Simulation summary

compound; symmetry; functional; L*; a* coordinate in CIELAB color space; CIELAB b*; chroma C*
YPdPt4Al2; I4/mmm; DFT (r2SCAN); 78; 2; 1; 2
Y2Ir5GeB2; P4/mbm; DFT (r2SCAN); 75; -1; 0.00; 1
TiRh3Ge2; P6_3/mmc; DFT (r2SCAN); 80; -1; -3; 3
Sc3MgZr2; P4/mmm; DFT (r2SCAN); 79; 0.00; 4; 4